Formula; Symmetry; System; Functional; Result
BaLaY3Si3O13; No. 173; temperature: 300; Boltzmann equation in PET-MAD, on a structure that the potential relaxed and DFT didn't; "wave-like tunneling fraction of κ_L at 300 K from the Boltzmann transport equation with a machine learning potential 28.18 %; proportion of heat-carrying phonon scattering due to 4-phonon interactions at 300 K (Peierls-Boltzmann equation, machine-learning force field) 2.4 %; thermal-conductivity-weighted median phonon mean free path at 300 K from the BTE with a machine-learning interatomic potential 13.7 nm; a-axis lattice thermal conductivity at 300 K (BTE, machine-learned potential) 1.57 W/mK; MLIP-BTE κ_l ∥ b at 300 K 1.57 W/mK; c-axis lattice thermal conductivity at 300 K from the Boltzmann transport equation with a machine-learned potential 2.16 W/mK"
BiIn2S4; No. 126; wavelength: 355, thickness: 2000, diameter: 80, bias: 5, gap: HSE06, bands: semilocal; HSE06, with r²SCAN's spin-orbit correction; calculated photodiode band gap 2.17 eV
AgGaSi2As4; No. 7; -; DFT (r2SCAN); "shear modulus of elasticity 40 GPa; Young's modulus E 102 GPa"
CuNi3O4; No. 91; -; r²SCAN+U+rVV10; net spin moment 0.00 Bohr magnetons per atom
lanthanum polonide; No. 225; -; DFT (r2SCAN); bulk modulus 51 GPa
K2CuVSe2S2; No. 15; -; DFT (r2SCAN); "mass density 3.27 g/cc; E_compound − E_competing phases 2 meV/atom; cohesive energy 3.78 eV atom⁻¹"
InSiPS; No. 186; -; r²SCAN+rVV10; "interlayer sliding barrier 1.67 meV Å⁻²; sliding energy barrier (higher value if there are two interlayer gaps) 1.67 meV Å⁻²"
trifluorosulfonium tetrafluoroborate; No. 186; -; hybrid DFT (HSE06); calculated electronic band gap 7.93 eV
Zr2NTe2; No. 164; -; DFT (r2SCAN); "shear modulus of elasticity 19 GPa; Young's modulus E 49 GPa"
Rb4O; No. 55; -; optB86b-vdW; V/N 50.4 Å3/atom
LuCuO3; No. 2; -; r²SCAN+U+rVV10 with independent particles and r²SCAN+U+rVV10's gap, at long wavelengths; "independent-particle birefringence Δn in the long-wavelength limit 0.986; static refractive index in the independent-particle approximation 3.22"
TaBO4; I41/amd; temperature: 300; Boltzmann equation in PET-MAD, on a structure that the potential relaxed and DFT didn't; "wave-like tunneling fraction of κ_L at 300 K from the Boltzmann transport equation with a machine learning potential 1.16 %; proportion of heat-carrying phonon scattering due to 4-phonon interactions at 300 K (Peierls-Boltzmann equation, machine-learning force field) 2.9 %; thermal-conductivity-weighted median phonon mean free path at 300 K from the BTE with a machine-learning interatomic potential 178.5 nm; a-axis lattice thermal conductivity at 300 K (BTE, machine-learned potential) 37.57 W/mK; MLIP-BTE κ_l ∥ b at 300 K 37.57 W/mK; c-axis lattice thermal conductivity at 300 K from the Boltzmann transport equation with a machine-learned potential 46.67 W/mK"